First-principles data

Formula & System & Method & Result \\
\hline
pristine fcc Ag & pulled normal to (111) at 0 K with the lateral lattice held and no shear, in its smallest cell, which allows no slip & r2SCAN & average of the two in-plane normal stresses at the normal-stress maximum, tension positive 6.6 GPa \\
second transition state for cleavage of the W–O bond in the WO$_3$ cluster model WO$_2$(OH)-OWO$_2$OH by H$_2$PO$_4$⁻ in water & 3 further explicit waters, etchant at 1 mol/L, a path on which the metal first binds the new group; at this point: W-O forms & B3LYP-D4/C-PCM & r(W–O_leaving) 1.867 Å; magnitude of the imaginary vibrational frequency 56 cm-1; interatomic distance r(W-O) for the developing bond 2.819 Å; angle between the forming bond and the leaving-group bond 81 degrees \\